DFT results

Crystal  Symmetry  Theory  Remark  E_mix (ref. Sc4InN5 and Sc4AlN5, both C2/m) [meV/atom]
triclinic scandium aluminum indium nitride (Sc8AlInN10)  P-1, no. 2  r2SCAN meta-GGA  doubtful: it includes the strain energy of another functional's geometry  7.265